Calculated properties

## Ga6Al2P4SbAs3 (Cm)
OFR2 results
remark: doubtful: it includes the strain energy of another functional's geometry
enthalpy of mixing ΔH_mix from the Pm end members Ga3AlP2Sb2 and Ga3AlP2As2: 11.45 meV atom⁻¹